DFT results

compound  symmetry  functional  remark  result
Y3N2  #166  r2SCAN+D4, for the best-conducting or the mean polarisation  above a zero of ε1 at 0.55 eV that is too damped to count  lowest plasmon energy (best-conducting or mean polarization) 13.13 eV
Fe3Rh  #225  r2SCAN meta-GGA  -  average volume per atom 12.6 Å^3/atom
LiY2TaO6  #14  HSE06 hybrid DFT  -  magnetic moment per atom 0.00 μB/atom
TaSb3O8  #2  r2SCAN+rVV10  -  ΔHf -2.02 eV atom⁻¹